crystal & space group & case & method & remark & result \\
\hline
OH-terminated m-HfO2(001) (7.6 bridging OH nm⁻²) & - & F atom (bonded to Xe) of intact adsorbed XeF2, coverage 0.95 per nm² & r2SCAN ΔSCF on r2SCAN+rVV10 geometries & not checked against measurements; at best metastable, as a reacted form is lower & initial-state part of the F 1s shift (relative to F bonded to Xe in gaseous XeF2) 0.95 eV \\
zinc blende ZnS & - & substitutional Ag on the Zn site, net spin 2 μB at charge +1 and 1 μB at charge 0 & HSE06 + one-dimensional multiphonon theory & from an extrapolated curve; such values missed their lab check badly, and real capture can be far faster & direct multiphonon capture cross-section at 300 K (hole capture at charge 0) 6.5e-15 cm²; direct multiphonon capture cross-section at 150 K (hole capture at charge 0) 6.2e-15 cm²; direct multiphonon capture cross-section at 450 K (hole capture at charge 0) 6.1e-15 cm²; direct multiphonon capture coefficient at 300 K (hole capture at charge 0) 7.4e-08 cm³/s; activation energy of the capture cross-section near 300 K (hole capture at charge 0) 0.00 eV \\
Zn_5 on clean MgO(100) & - & unreacted with the surface & r2SCAN+rVV10 & this method missed its lab check; a larger cell may hold a lower, longer shape & energy of the heaped or upright form less the flat-lying form -0.14 eV \\
Si0.5Ge0.5(100)-(2×1):H (one H per dimer atom) & - & etch step H(g) → H (on the site's neighbour Si), with the surface's Si-Si parted (the first reaction of H• near the Ge-Si back bond of (*Ge)(*Si)(*SiH)GeH), near the site: one Si that starts bonded to Si at 2.34, Si at 2.36, Si at 2.39 and Ge at 2.40 Å, 1.22 nm² cell & r2SCAN+rVV10 & one random arrangement of the alloy & zero-point correction to the reaction energy (from the separated reactants to the product) 0.19 eV \\
reaction Al(CH3)3* + Ti(CH3)Cl3* → Al(CH3)3Cl* + Ti(CH3)Cl2* on the Al-terminated Al3Ti(110) surface & - & - & harmonic transition-state theory on rev-vdW-DF2 & this method missed its lab check on barriers; the program warned about an electronic state; only an estimate, as no saddle converged; further bonds break past the saddle & log10 of the forward rate constant in s⁻¹ (200 °C, per site at unit coverages) -1.1; log10 of the forward rate constant in s⁻¹ (300 °C, per site at unit coverages) 1.6; log10 of the forward rate constant in s⁻¹ (400 °C, per site at unit coverages) 3.4; log10 of the backward rate constant in s⁻¹ (300 °C, per site at unit coverages) 5.8 \\
nickel silicide Ni3Si & No. 221 & Ru_i diffusion & PBEsol on r2SCAN geometries & not checked against measurements & energy of the true interstitial above the lowest form, where it takes a host atom's site 1.05 eV \\
quartz (SiO2) & No. 154 & Al–Zr complex (Al_Si–Zr_Si), net spin 2 μB at charge +1 and 1 μB at charge 0, in a metastable form at charge 0 & HISS & it has rearranged away from the named sites; the same atoms are lower as another defect; the carrier changes its orbital on the way; one vibration describes it poorly; from an extrapolated curve; such barriers missed their lab check, and real ones can be far lower & classical capture barrier from the configuration-coordinate curves (hole capture at charge 0) 1.69 eV; Marcus capture barrier (hole capture at charge 0) 0.29 eV \\
ZrB2 & P6/mmm & added Re atom, having taken the site of one B, which it pushed off & DFT (r2SCAN) & - & magnetic moment of Re 0 μB; relaxation volume 31.1 Å³; shortest Re-B distance 2.03 Å \\
interstitial-type O defect near the boundary of non-crystalline HfO2 on non-crystalline InGaZnO4 & - & 3.2 Å into the amorphous HfO2 from interface 2, bonded to 1 Hf + 1 O at charge +2, bonded to 1 Ga + 2 In + 1 Zn at charge -2 & hybrid DFT (HSE06) & one site in one model; its depth differs with its charge; this method missed its lab check & isotropic O-17 hyperfine coupling of the atom with the most spin (charge state +1) -58.1 MHz \\
(CH3)2NH adsorbed on a bare TaC(100) slab & - & coverage 0.78 per nm², intact & vdW-DF2 & - & shortest bond from adsorbate N to surface Ta 2.49 Å \\
sapphire (Al2O3) & - & substitutional Tc on the Al site, charge +1, spin 3/2, about C3 symmetry, nucleus: Al with 6 O at 1.82 to 2.01 Å, 2.86 Å from the atom with the most spin, mean of 3 alike & PBEsol on HSE06 geometries & - & quadrupole coupling eQVzz/h of ²⁷Al -2.48 MHz; net spin on the atom (in its Voronoi cell) 0.005 electrons \\
monoclinic (P21/c) ZrO2 with Si on 3.12% of the cation sites and Ce on 3.12% of the cation sites & - & stress-free, one quasi-random Zr30SiCeO64 cell & hybrid DFT (HSE06) & not checked against measurements & calculated band gap (counting any defect levels) 4.3 eV \\
formation of cyclo[CCH2CH2CHCHCHCH2CH]* and H* from cyclo[CH2CH2CHCHCH2CHCHCH]* on the Ir(100) facet & - & - & RPBE//rev-vdW-DF2 & not checked against measurements & reaction energy (each species adsorbed separately) -0.07 eV \\
the reaction Rh(EtCp)(cod)* → Rh(cyclo[CH2CH2CHCHCH2CHCHCH])(EtCp)* + H* on Rh(111) precovered with 7.6 O per nm² & - & 1.57 nm² cell, cod: 1,5-cyclooctadiene & harmonic transition-state theory on RPBE//rev-vdW-DF2 & includes a transfer of charge that depends on the cell, and is probably overstated; the layer has a lower arrangement that the search missed; the layer rearranges into a higher form than its reference, and a lower one may exist; the search may have missed a lower arrangement of the layer; may be too fast, as any rise to the separated fragments isn't counted; the reactant is unbound in this method, so this means little & log10 of the forward rate constant in s⁻¹ (200 °C) -3.5; log10 of the forward rate constant in s⁻¹ (300 °C) -0.8; log10 of the forward rate constant in s⁻¹ (400 °C) 1.1 \\
Hf0.5Zr0.5O2 (polar orthorhombic, No. 29) doped with Ga on 3.12% of cation sites and F on 1.56% of anion sites & - & stress-free, one quasi-random Zr16Hf15GaO63F cell, single domain, axis 1 the long one and 3 along the polarization as counted from fluorite & r2SCAN+rVV10 & not checked against measurements & piezoelectric constant d33 -2.3 pm/V; piezoelectric constant d31 -3.4 pm/V; piezoelectric constant d32 -2.3 pm/V; piezoelectric constant d15 -3.8 pm/V; piezoelectric constant d24 7.9 pm/V; piezoelectric constant d33,f of a clamped film (along c) -4.01 pm/V \\
Pt & No. 225 & suspended (111)-oriented film, 1.13 nm in thickness,, 5 atomic layers, with 7.5 H atoms/nm² adsorbed in an ordered layer on the top face & r2SCAN on rescaled PBEsol geometries & - & density of states at the Fermi level (per atom of the conductor) 2.27 states/(eV atom) \\